First-principles data

Compound  Case  Method  Remark  Ionization potential (IP) [eV]
CdBrI  sheet, +1.6% biaxial strain in its plane  r²SCAN  doubtful  6.99
PtSe2  sheet  GGA-PBEsol  -  5.73
NbReS4  sheet, +0.8% biaxial strain in its plane  HSE06@PBE  -  5.89
P (phosphorus)  freestanding sheet  vdW-DF-cx  -  5.02
ordered GaSe$_{0.5}$S$_{0.5}$  freestanding sheet  HSEsol  doubtful  6.51
InTe  sheet  HSE06@PBE  -  5.81
Bi$_{2}$Se$_{2}$Te  freestanding sheet, in-plane ε$_{xx}$ = ε$_{yy}$ = +1.5%  HSE06@PBE  -  6.35
HfSTe  freestanding sheet, in-plane ε$_{xx}$ = ε$_{yy}$ = +1%  GGA-PBE  -  4.64
ordered Hf$_{0.5}$Zr$_{0.5}$O$_{2}$  freestanding sheet  HSE06@PBE  -  9.06
InSbSeTe$_{2}$  freestanding sheet, at the lattice parameters of BiSbSeTe$_{2}$  GGA-PBE  -  5.09
Hf2TiSe6  sheet, +2% uniaxial strain in its plane, at right angles to a shortest lattice vector  r²SCAN  -  5.53
SnSe (tin monoselenide)  freestanding sheet  r²SCAN  doubtful: it relaxed to a cell whose proportions differ from the given one's by over 8%  4.73
In$_{6}$Se$_{5}$S  freestanding sheet, in-plane ε$_{xx}$ = ε$_{yy}$ = -1%  PBE0@PBE  doubtful  6.84
Sb$_{2}$Se$_{3}$ (antimony triselenide)  freestanding sheet  HSE  -  5.65
InSe  sheet, -0.5% biaxial strain in its plane  r2SCAN+D4  -  6.26
ScGe2SbSe5  sheet, +3% biaxial strain in its plane  GGA-PBEsol  doubtful  5.24
GeS  sheet, +2.4% uniaxial strain in its plane, at right angles to a shortest lattice vector  HSEsol  -  4.98
BiSbSeTe2  sheet, +3% uniaxial strain along a shortest lattice vector  HSE06@PBE  -  5.43
GeP (germanium phosphide)  freestanding sheet, in-plane ε$_{xx}$ = ε$_{yy}$ = +1%  DFT-LDA  -  5.81
GeSe (germanium selenide)  freestanding sheet  DFT-LDA  -  4.59
Bi2InSbTe6  sheet  PW91  doubtful  5.25
ZrS$_{2}$ (zirconium disulfide)  freestanding sheet  HSE  -  7.05
CaH$_{2}$O$_{2}$  freestanding sheet, in-plane ε$_{xx}$ = ε$_{yy}$ = -3%  r²SCAN  -  5.16
ordered W$_{0.5}$Mo$_{0.5}$S$_{2}$  freestanding sheet  MS2  -  5.99
PtHfS$_{2}$Se$_{2}$  freestanding sheet, in-plane ε$_{xx}$ = ε$_{yy}$ = +3.2%  DFT-LDA  doubtful  6.19
Hf2N2FBr  sheet  GGA-PBE  doubtful  6.44
InCl$_{3}$ (indium(III) chloride)  freestanding sheet, at the lattice parameters of InBr$_{3}$  rSCAN  -  8.70
MgPbO$_{2}$  freestanding sheet  PBE0@PBE  -  5.63
ZrSe$_{2}$ (zirconium diselenide)  freestanding sheet  HSE  -  6.00
AlBSb2  sheet  r²SCAN  -  5.00
MoWSTe$_{3}$  freestanding sheet  HSE  doubtful  4.99
Ta2NiSe5  sheet, +4.5% biaxial strain in its plane  GGA-PBE  -  5.11